Calculated properties

Compound, Symmetry, Method, Formation enthalpy [eV atom⁻¹]
Li2O6SbTa, R-3, r²SCAN, -2.38